Simulation summary

HSE predicts that an Ag atom occupying a Pd lattice site in full-Heusler Pd2SnTi (1-in-16 replacement) has a N(E) within ~0.4 eV of EF of 0.411 states/eV per atom.

HSE predicts that a neutral vacant Ti site (site 3 of 3) in C4TaTi7 [R3m] (24-atom supercell) has a N(E) within ~0.4 eV of EF of 0.376 states/eV per atom.

AM05 predicts that a neutral vacant Ta site (6-fold site) in Si2Ta3 [P4/mbm] (30-atom supercell) has a N(E) within ~0.4 eV of EF of 0.431 states/eV per atom.

HISS predicts that a Sn atom occupying an Al lattice site (next to 6 Al and 6 Cu) in Al4Cu3 [R-3m] (doped with 6.25% tin) has a N(E) within ~0.4 eV of EF of 0.247 states/eV per atom.

HSE gives Zr8C5N3 [R-3m] a N(E) within ~0.4 eV of EF of 0.188 states/eV per atom.

GGA-PBEsol predicts that CuS4Zn3 [P-43m] (remark: doubtful: the average over energy may be far from the value at the Fermi level itself, and can even change the other way) has a N(E) within ~0.4 eV of EF of 0.509 states/eV per atom.

r²SCAN gives Ir substituting for Co in CoPdGe4 [R-3m] (1 in 4) a N(E) within ~0.4 eV of EF of 0.334 states/eV per atom.

optB86b-vdW predicts that Se substituting for N in CaCo2B2N [I4/mmm] (1 in 5) has a N(E) within ~0.4 eV of EF of 0.694 states/eV per atom, a near-EF spin polarization of -6.62 %, a total spin moment ms of the cell of 0.508 μB and a max. atomic spin moment ms of 0.125 μB.

r²SCAN gives a neutral vacant Sc site (6-fold site) in C2MgSSc4 [P-6m2] (32-atom supercell) a N(E) within ~0.4 eV of EF of 0.332 states/eV per atom.

r2SCAN+rVV10 gives Au substituting for Co in TaCoCuAl [P4mm] (1 in 8) a N(E) within ~0.4 eV of EF of 0.591 states/eV per atom.

HSE predicts that neutral Fe on the Ba site in barium iron tantalate [P4/mmm] (30-atom supercell) (remark: not the ground state) has a N(E) within ~0.4 eV of EF of 0.001 states/eV per atom, a total spin moment ms of the cell of 19 μB and a max. atomic spin moment ms of 4.186 μB.

HSE gives Al4Co [I4/mmm] a N(E) within ~0.4 eV of EF of 0.326 states/eV per atom.

GGA-PBEsol gives Ge3TaTi4 [C2/c] (remark: doubtful: it relaxed to a cell whose proportions differ from the given one's by over 8%) a N(E) within ~0.4 eV of EF of 0.840 states/eV per atom.

HISS gives an Au atom occupying a Ni lattice site in Ga5Ni [I4/mcm] (1-in-4 replacement) (remark: doubtful) a N(E) within ~0.4 eV of EF of 0.170 states/eV per atom.

DFT-LDA gives neutral Ga on the Ir site in Ga2IrZr [Cmcm] (32-atom supercell) a N(E) within ~0.4 eV of EF of 0.326 states/eV per atom.

GGA-PBEsol gives a neutral vacant Pd site in CoPdSi4 [R-3m] (24-atom supercell) a N(E) within ~0.4 eV of EF of 0.296 states/eV per atom.